Calculated properties

FISn (space group Ama2); r2SCAN; formation enthalpy: -1.4 eV atom⁻¹
AgGeMg (space group P4/nmm); r2SCAN; formation enthalpy: -0.1 eV atom⁻¹
O7P2Pt (space group P2_1/c); r2SCAN; formation enthalpy: -1.8 eV atom⁻¹
InO6RbSe2 (space group P-3m1); HSE06; formation enthalpy: -1.1 eV atom⁻¹
Na2Ra (space group Fd-3m); r2SCAN; formation enthalpy: 0.0 eV atom⁻¹
As2Mn2Sn (space group P-3m1); r²SCAN+rVV10; formation enthalpy: -0.2 eV atom⁻¹
F6Hg3Si (space group P2/m); rev-vdW-DF2; formation enthalpy: -2.1 eV atom⁻¹
Ga2Pt3Sr (space group P6/mmm); r2SCAN; formation enthalpy: -0.9 eV atom⁻¹
CeF6K2 (space group P-62m); r2SCAN; formation enthalpy: -3.6 eV atom⁻¹
CCuSc2 (space group P6_3/mmc); PBE; formation enthalpy: -0.3 eV atom⁻¹
malayaite (CaO5SiSn); r2SCAN; formation enthalpy: -2.8 eV atom⁻¹
F3Li5O2 (space group P-1); r2SCAN; formation enthalpy: -2.4 eV atom⁻¹